DFT results

tetragonal rutile tin(IV) oxide, substitutional Co impurity at the Sn site (Co_{Sn}), charge +1, spin 1, about C2v symmetry, nucleus: Sn with 6 O at 2.03 to 2.28 Å, 3.92 Å from the atom with the most spin, mean of 2 alike
functional: PBEsol on HSE06 geometries
remark: the ground state is unsure; another electronic state than HSE06's; not a gapped ground state in this method; the isotropic part lacks core polarization
¹¹⁹Sn isotropic hyperfine parameter: 38.5 MHz
¹¹⁹Sn dipolar hyperfine coupling T (A∥ = a_iso + 2T): 1.05 MHz